## AgMg₂Sr (Cmcm, No. 63)
r²SCAN, with faces that PET-OMat relaxed and DFT didn't results
E_f of a 5 nm particle (ML-relaxed slabs, no DFT relaxation): -0.083 eV per atom

## NaPb₂SbTe₄ (Cmmm, No. 65)
r²SCAN+rVV10 results
V/N: 33 Å³/atom

## LiPSe2 (Pc)
r²SCAN results
V/N: 22 Å³/atom

## GeIr₃Mg₂ (P6₃/mmc, No. 194)
GGA-PBEsol results
net magnetization: 0.0 μB per atom

## 2H-tantalum disulfide
r²SCAN+rVV10 results
lowest plasma energy ħω_p over all polarisations: 1.18 eV
fraction of incident solar radiation absorbed by a flat surface: 71 %
localized surface plasmon resonance quality factor −ε1/ε2 at 633 nm: 0.00
optical reflectance for 633 nm light: 25 %

## AlAuS₂ (Ibam, No. 72)
r²SCAN+D4 results
V/N: 22 Å³/atom

## Ni₂PtSi (I4/mcm, No. 140)
r²SCAN results
net magnetization: 0.0 μB per atom

## GaO₂Pd (R3̄m, No. 166), wavelength: 633, thickness: 10
r²SCAN+rVV10 results
b*: -4
C*: 5
fraction of incident solar radiation absorbed by a flat surface: 59 %
visible light transmittance of a film 10 nm thick: 65 %
width of the photon-energy interval showing hyperbolic behaviour: 0.89 eV
633 nm reflectivity contrast between light polarizations: 11 points